Calculated properties

(Y, W) co-doped TiO₂ in the α-PbO₂ structure (2 Y and 1 W on Ti sites per 8 f.u.), space group P1, fully optimized lattice, most stable atomic arrangement found / HSE06 on r2SCAN+rVV10 geometries (remark: not checked against measurements; the α-PbO2-type cell is partly reconstructed; the α-PbO2-type cell's phonons weren't tested) / calculated band gap: 4.30 eV
rutile TiO₂, Pd at the Ti position / r2SCAN with HSE06 band edges (remark: a further charge may be stable; a lower state may be missing) / lowest charge state that is stable: -4 e
polar orthorhombic (Pca21) HfO2 with Si on 6.25% of the cation sites, (111) film at +2% biaxial strain, one quasi-random Hf30Si2O64 cell, uniform polarization reversal with the polar and spacer layers swapping roles / HSE06 on r2SCAN+rVV10 geometries (remark: not checked against measurements; the polar phase is strongly distorted; may be too low, as this method's own top may lie elsewhere; another path to the same state is lower) / polarisation switching barrier: 0.6 meV per formula unit
C segregant at the N-terminated Ir(111)/WC-type TaN(0001) coincidence interface, interfacial solute density of one atom per 1.02 nm², 16:13 surface cells in coincidence at 13.9°, TaN side strained by 2.7% and 2.7% / RPBE (remark: the same calculation in r2SCAN missed its lab check; an idealized interface, with no sites tried inside the TaN; the fracture surfaces are metastable) / Rice-Wang strengthening energy per solute atom (positive = strengthening, negative = embrittling), solute remaining on the Ir surface: -1.00 eV
a-In–Ga–Zn–O with cation ratio In:Ga:Zn = 3:1:2, H atom (of a hydroxyl; nearest O at 0.970 and 2.21 Å; its O has In at 2.15 Å (which has 6 O), In at 2.17 Å (6 O), Zn at 2.25 Å (5 O)) at interstitial H (charge -1; as a hydroxyl; nearest metals In at 2.6 Å, In at 2.6 Å, Ga at 2.7 Å, Zn at 2.8 Å and In at 3.1 Å) / LAK on r2SCAN geometries (remark: such values missed their lab check, which had only other elements; a learned potential made the glass; it may ionize in a larger cell; metals trap two of the electrons, and in HSE06 such forms are almost never as stable as charge +1) / nuclear quadrupole coupling constant C_Q of ²H: 0.283 MHz / quadrupole asymmetry parameter η: 0.05
Cl on O's site in amorphous In-Ga oxide (In:Ga = 2:1), at an O site originally bonded to In at 2.16 Å, In at 2.17 Å, In at 2.25 Å, In at 2.30 Å, Fermi level at the conduction band minimum, against ½Cl2 and ½O2 / HISS (remark: a learned potential made the glass; not checked against measurements; one site in one model; may include the glass's own relaxation) / formation energy in charge state +1: 2.35 eV / formation energy in charge state -1: 4.35 eV
bare Ru(0001), trichloro(cyclopentadienyl)hafnium adsorbed on a full inhibitor layer of bis(dimethylamino)dimethylsilane (bound by SiMe2(NMe2)2 → SiC6H17N2* + ½ H2; 1.9 per nm²), less one molecule per cell,, 1.57 nm² cell / transition-state theory on rev-vdW-DF2//r2SCAN+rVV10 (remark: not checked against measurements; with estimated vibrations) / Arrhenius activation energy for molecular desorption (250 °C): 1.94 eV / log10 of the molecular desorption rate constant in s⁻¹ at 150 °C: -4.0 / log10 of the molecular desorption rate constant in s⁻¹ at 250 °C: 0.4 / log10 of the molecular desorption rate constant in s⁻¹ at 350 °C: 3.4
SiFI₂* → SiFI* + I* on the Si-terminated NiSi₂(111) surface / RPBE//rev-vdW-DF2 (remark: not checked against measurements) / reaction energy for separately adsorbed reactants and products: -0.08 eV
β-Si3N4(0001) with 6.0 OH and 6.0 NH per nm², reaction O-H* + Ru(EtCp)2 → O-Ru(EtCp)* + EtCpH (Ru(EtCp)2 = bis(ethylcyclopentadienyl)ruthenium) at a full inhibitor layer of (dimethylamino)trimethylsilane (bound by SiMe3(NMe2) + H* → SiC3H9* + C2H7N; 2.0 per nm²), less one molecule per cell,, 1.50 nm² cell, gas at 10 Pa / transition-state theory on optB88-vdW//r2SCAN+rVV10 (remark: not checked against measurements; from a constrained structure, not a true saddle; the slab has a lower form; with estimated vibrations) / log10 of the net turnover frequency in s⁻¹ at 150 °C, neglecting competing reactions: -12.1 / log10 of the net turnover frequency in s⁻¹ at 250 °C, neglecting competing reactions: -7.8 / log10 of the net turnover frequency in s⁻¹ at 350 °C, neglecting competing reactions: -5.7
[Mn(NH₂OH)₂(H₂O)₄]²⁺ complex in water, octahedral, sextet, ligand bound by 1 O on N and 1 amine N, protonated at O on N and amine N; ligand, in any protonation state: hydroxylamine / ωB97M-V/SMD//B3LYP-D4 with 12 explicit outer waters / net intrinsic atomic orbital charge of the outer-sphere water molecules: 0.44 e
OH-terminated amorphous SiO₂ (4.1 OH nm⁻²), reaction O-H* + CoCp2 → O-Co(C5H5)* + CpH (CoCp2 = bis(cyclopentadienyl)cobalt) at a full inhibitor layer of (dimethylamino)trimethylsilane (bound by SiMe3(NMe2) + H* → SiC3H9* + C2H7N; 2.8 per nm²), 1.45 nm² periodic slab model / HSE06-D3(BJ)//r2SCAN+rVV10 (remark: not checked against measurements; one patch of a glass that a learned potential made; the slab has a lower form) / overall reaction energy, separated reactants to separated products: 0.90 eV
gas-phase reaction SbH2(OSiMe3) → SbH + SiMe3(OH) / ωB97M(2)//PBE0-D3(BJ) (remark: not checked against measurements; the products need a change of spin) / ΔH‡_298K for a single step: 203.9 kJ mol⁻¹
clean silicon (001) surface with a 2×1 reconstruction, reaction NH3(g) → NH2* + H* (dissociative adsorption) at the two atoms of one dimer (bare Si and bare Si), 2.36 nm² simulation cell / transition-state theory on RPBE//r2SCAN+rVV10 (remark: r2SCAN+rVV10 missed its lab check on barriers) / log10 r (r in s⁻¹ per free site), from the gas phase at 1 Torr and 1000 °C: 3.0 / common logarithm of the rate constant in s⁻¹ for the adsorbed reactant to cross the barrier at 400 °C: 6.6 / common logarithm of the rate constant in s⁻¹ for the adsorbed reactant to cross the barrier at 600 °C: 8.0 / common logarithm of the rate constant in s⁻¹ for the adsorbed reactant to cross the barrier at 800 °C: 8.9 / common logarithm of the rate constant in s⁻¹ for the adsorbed reactant to cross the barrier at 1000 °C: 9.6
amorphous indium-zinc oxide (1:5 In:Zn), O atom (bonded to 4 Zn at 1.87 to 1.98 Å), quenched sample no. 1, free of defects / r2SCAN (remark: such values missed their lab check; a learned potential made the glass; the sign means little, as η is near 1) / ¹⁷O NMR quadrupolar coupling parameter C_Q: -1.38 MHz / quadrupole asymmetry parameter η: 0.99
beta-Ga₂O₃ [C2/m, No. 12], defect pair of an O-site vacancy and S at the O position, charge +2, on the O site with 4 Ga at 1.87 to 2.07 Å and the O site with 3 Ga at 1.84 to 1.94 Å, atom: O with 4 Ga at 1.88 to 2.06 Å, 4.6 Å from the defect / PBEsol ΔSCF on r2SCAN geometries (remark: such values missed their lab check) / oxygen 1s core-electron binding energy minus its value at the same site in the defect-free lattice: 1.09 eV / O 1s core-level binding energy shift relative to the average over O sites in the perfect crystal: 0.87 eV
Mo((CH3)3CN)2(N(CH3)2) adsorbed on Si-terminated Mo3Si(110) / rev-vdW-DF2 / shortest bond between an Mo atom of the adsorbate and an Mo atom of the surface: 2.70 Å / shortest adsorbate-to-substrate Mo–Si bond distance: 2.75 Å / shortest adsorbate-to-substrate N–Si bond distance: 1.82 Å / longest C–C bond in the adsorbed species: 1.54 Å / d_max(Mo-N) within the adsorbate: 2.20 Å / d_max(C-N) within the adsorbate: 1.49 Å